Calculated properties

According to HSE06 hybrid DFT, Mg2CdN2 in C2/m has an average volume per atom of 14.5 Å³/atom.